Calculated properties

TlGaSeTe [P-3m1], 2D sheet, N = 3 layers; r2SCAN+rVV10; mean density of states in a window of roughly ±0.2 eV centred on EF: 0.090 states/eV per atom
ZrTa2C3 [Immm], (001) facet, 19.3 Å thick; vdW-DF-cx; mean density of states in a window of roughly ±0.2 eV centred on EF: 0.304 states/eV per atom
perovskite YTiO3 [Pnma], (100) facet, 11.4 Å thick; PBEsol; mean density of states in a window of roughly ±0.2 eV centred on EF: 0.304 states/eV per atom; spin polarization near EF: 91.94 %; largest local magnetic moment (spin contribution): 0.799 μ_B
TaSnTe4 [P2/m], 2D sheet, 1L; PBE+D3(BJ) (remark: doubtful: the k-mesh, or the interpolation on it, may be too coarse); mean density of states in a window of roughly ±0.2 eV centred on EF: 0.260 states/eV per atom